Simulation summary

CdInAlO4 in R3m, -1% uniaxial strain along [11-20] by PBEsol+D3 -> theoretical energy band gap 0.95 eV
rhombohedral MoAl6O12 in R-3, no. 148, +3.38% shear strain between [11-20] and [1-100] by HSE06 hybrid DFT -> theoretical energy band gap 3.65 eV
tetragonal Sr6CN2Te in P4/mmm, no. 123, at 2 GPa by HSE06@PBE -> theoretical energy band gap 0.77 eV
cubic Mg2FeH6 (magnesium iron hexahydride) in Fm-3m, no. 225 by GGA-PBE -> theoretical energy band gap 1.87 eV